Computed values

CuAu6In [P4/mmm, No. 123] | DFT-r2SCAN | shortest Au–Au distance 2.82 Å | Cu–Au nearest-neighbor distance 2.82 Å | Au–In nearest-neighbor distance 2.92 Å